{"formula": "Li11Mg", "sg": "P-6m2", "case": "Cu substituting for Li (site 4 of 6), 1 in 44", "xc": "GGA-PBEsol", "density of states within about 0.4 eV of the Fermi level [states/eV per atom]": 0.437}
{"formula": "FeLi2Te2", "sg": "P-4m2", "xc": "revTPSS", "remark": "not the ground state; doubtful", "density of states within about 0.4 eV of the Fermi level [states/eV per atom]": 0.575, "spin polarisation near the Fermi level [%]": -84.63}